Simulation summary

PBEsol predicts that N_O (site 2 of 3) in double perovskite MoLa2LiO6 (1 of 24 replaced) has a net spin moment of the cell of 3 μB and a largest spin moment on one atom of 0.493 μB. PBEsol+U predicts that Cu_Cr in CrInBF6 [P1] (1 of 4 replaced) has a net spin moment of the cell of 13 μB and a largest spin moment on one atom of 3.765 μB. HSE06 predicts that Mn_V in V2MgO4 [I41/amd] (1 of 8 replaced) (remark: not the ground state) has a net spin moment of the cell of 18 μB and a largest spin moment on one atom of 3.678 μB. r2SCAN gives Zn_Al in Al2InSc4N7 [R-3m] (25% Zn substitution) (remark: doubtful: the moment doesn't fit the electron count, so bands are partly filled on this k-mesh) a net spin moment of the cell of 0.540 μB and a largest spin moment on one atom of 0.288 μB. N12 predicts that P substituting for O in AuOCl [R-3] (1 in 12) has a net spin moment of the cell of 1 μB and a largest spin moment on one atom of 0.239 μB. HSE06 gives Zn substituting for Li in Li2OsCl6 [R-3] (1 in 8) a net spin moment of the cell of 7 μB and a largest spin moment on one atom of 1.595 μB. r²SCAN+D3(BJ) predicts that As_S (site 2 of 2) in InSc3S6 [R3] (1 of 24 replaced) has a net spin moment of the cell of 1 μB and a largest spin moment on one atom of 0.446 μB. PBEsol+SOC predicts that a neutral V vacancy in NbVO5 [P4/nmm] (28-atom cell) has a net spin moment of the cell of 4.999 μB, a largest spin moment on one atom of 0.904 μB and a largest orbital moment on one atom, in size of 0.003 μB. EV93 predicts that Sb_Ge (8-fold site) in Co7Ge3Si [P3m1] (16.7% Sb substitution) (remark: doubtful) has a net spin moment of the cell of 7.03 μB. PBEsol gives neutral V_Mg in MgRbH2F [P4/mmm] (40-atom supercell) (remark: doubtful: the moment doesn't fit the electron count, so bands are partly filled on this k-mesh) a net spin moment of the cell of 1.556 μB and a largest spin moment on one atom of 0.151 μB. PBEsol gives Sn substituting for Nb in La3NbO7 [C2221] (1 in 4) (remark: doubtful) a net spin moment of the cell of 0.243 μB and a largest spin moment on one atom of 0.030 μB. r2SCAN predicts that neutral Co_Si (site 2 of 3) in Pt3CoCa2Si4 [P-4m2] (30-atom supercell) (remark: doubtful) has a net spin moment of the cell of 4.34 μB. PBEsol predicts that P_Se in ordered BaSe0.25Te0.75 [Cmmm] (1 of 4 replaced) has a net spin moment of the cell of 1 μB and a largest spin moment on one atom of 0.555 μB. SOGGA predicts that As substituting for S in Cd3SSe2 [Cc] (1 in 6) (remark: doubtful) has a net spin moment of the cell of 0.207 μB and a largest spin moment on one atom of 0.040 μB. TASK predicts that Ni substituting for V in wolframite-type InVO4 [P2/c] (1 in 4) has a net spin moment of the cell of 1 μB and a largest spin moment on one atom of 0.333 μB. r²SCAN+rVV10 gives Pt_V in V2Ni3O8 [Cmce] (1 of 4 replaced) a net spin moment of the cell of 11 μB and a largest spin moment on one atom of 1.597 μB. r2SCAN predicts that S_F (6-fold site) in NiRb3F7 [P4/mbm] (1 of 28 replaced) has a net spin moment of the cell of 1 μB. PBEsol gives neutral V_Ti in SnRhMnTi [F-43m] (32-atom supercell) (remark: doubtful: the moment doesn't fit the electron count, so bands are partly filled on this k-mesh) a net spin moment of the cell of 3.78 μB and a largest spin moment on one atom of 1.522 μB. r2SCAN predicts that neutral V_F in SrCsF3 [R-3c] (30-atom supercell) has a net spin moment of the cell of 1 μB and a largest spin moment on one atom of 0.039 μB. PBEsol predicts that Pb_Cu in Cu2BaO2 [I41/amd] (1 of 12 replaced) (remark: doubtful) has a net spin moment of the cell of 0.108 μB and a largest spin moment on one atom of 0.015 μB. r²SCAN+rVV10 gives B_Si (site 1 of 2) in y-Y2Si2O7 (1 of 8 replaced) a net spin moment of the cell of 1 μB and a largest spin moment on one atom of 0.375 μB. PBEsol+U gives Co_Cu (site 2 of 2) in SnNiCu2O4 [P2/m] (25% Co substitution) a net spin moment of the cell of 6 μB and a largest spin moment on one atom of 2.096 μB. LDA predicts that Si substituting for Sb in Li3SbS3 [R-3] (1 in 4) has a net spin moment of the cell of 1 μB and a largest spin moment on one atom of 0.232 μB. LDA predicts that a neutral Mn vacancy (site 2 of 2) in Na2MnSiSe4 [P-4] (32-atom cell) has a net spin moment of the cell of 5 μB and a largest spin moment on one atom of 4.661 μB. r2SCAN gives neutral Vac_O (site 1 of 4) in Na2SVO4F3 [P-1] (44-atom supercell) a net spin moment of the cell of 8 μB and a largest spin moment on one atom of 1.635 μB. PBEsol gives C_N (site 1 of 3) in Ga5InN3As3 [P3m1] (1 of 12 replaced) (remark: doubtful) a net spin moment of the cell of 0.302 μB and a largest spin moment on one atom of 0.025 μB. LDA gives As_S (next to 2 Hg and 2 Zn) in ZnHg2Cd2S5 [I-4m2] (20% As substitution) (remark: doubtful) a net spin moment of the cell of 0.111 μB and a largest spin moment on one atom of 0.037 μB. r²SCAN+D3(BJ)-ATM gives As_Se (site 1 of 5) in HfSSe [P1] (1 of 10 replaced) (remark: doubtful) a net spin moment of the cell of 0.222 μB and a largest spin moment on one atom of 0.066 μB. PBEsol gives Ni_Si in Si2CN4 [Aea2] (25% Ni substitution) a net spin moment of the cell of 2.046 μB and a largest spin moment on one atom of 1.157 μB. r2SCAN predicts that neutral Cl_i in MnCl4 [P2/c] (30-atom supercell) has a net spin moment of the cell of 19 μB and a largest spin moment on one atom of 3.632 μB. BLYP predicts that As_S in NiRb2S2 [Immm] (25% As substitution) has a net spin moment of the cell of 1 μB and a largest spin moment on one atom of 0.300 μB. r²SCAN+rVV10 gives a neutral Cs vacancy (next to 6 F) in Cs4HF3 [Pm-3m] (32-atom cell) a net spin moment of the cell of 1 μB and a largest spin moment on one atom of 0.230 μB.